Computed values

Q: What does DFT (PBEsol) give for thorium at the Σ5 (310)[001] symmetric tilt grain boundary in fcc iridium (solute coverage of one atom per 0.94 nm²) (remark: the same calculation in r2SCAN missed its lab check)?
A: The energy change on moving the solute from a substitutional site in bulk Ir to the most stable segregation site is -3.90 eV.

Task: estimate the DFT (PBEsol) result for Th segregated to the coincidence interface between Ir(111) and TiN(001) (1 solute per 1.02 nm², 16:11 surface unit cell match, twist angle 4.3°, TiN strain 3.6% and 0.3%) (remark: not checked against measurements; an idealized interface, with no sites tried inside the TiN).
Answer: energy change on moving the solute from a substitutional site in bulk Ir to the most stable segregation site -1.99 eV

Q: What does DFT (r2SCAN) give for oxygen at the coincidence-lattice interface of iridium (111) with the nitrogen-terminated (0001) face of WC-type TaN (most stable interstitial site, one solute atom per 1.02 nm², matched at 16:13 surface cells, rotated by 13.9°, TaN strained by 2.7% and 2.7%) (remark: not checked against measurements; an idealized interface, with no sites tried inside the TaN)?
A: The ΔE_seg (bulk Ir substitutional reference, negative = exothermic segregation) is -2.21 eV.